[r2SCAN meta-GGA] Cd1 K1 N3 O6 [#146]: hole Frohlich coupling = 9.80